First-principles data

Compound, Symmetry, System, Method, avg. NN distance r_NN [angstrom], Geometric slab thickness excluding atomic radii [angstrom], Shortest interatomic distance d_min [angstrom]
Hf2ZrNbN3, R3m, "(11-20) surface, 4.8 Å film", DFT (r2SCAN), 2.085, 3.264, 2.006
CdSnHg2Se4, Pmn21, "(010) surface, 15.0 Å film", hybrid DFT (HSE06), 2.652, 13.29, 2.605